With PBE0-D3(BJ), we obtain for gaseous ZrF4(C2H4) a shortest Zr-F distance (centre to ligand) of 1.891 Å, a longest Zr-F distance (centre to ligand) of 1.903 Å, a shortest Zr-C distance (centre to ligand) of 3.041 Å, a longest Zr-C distance (centre to ligand) of 3.044 Å, an intrinsic atomic orbital charge on the central Zr of 1.94 e and a Bader charge on the central Zr of 2.77 e.
With ωB97X-D3(BJ), we obtain for gaseous ZrF4(PMe3)⁺ (doublet, cation of: tetrafluoro(trimethylphosphine)zirconium) a shortest Zr-F distance (center to ligand) of 1.882 Å, a longest Zr-F distance (center to ligand) of 1.909 Å, a Zr-P distance of 3.306 Å, a smallest F-Zr-F angle of 104 degrees, a largest F-Zr-F angle of 114 degrees and a smallest F-Zr-P angle of 66 degrees.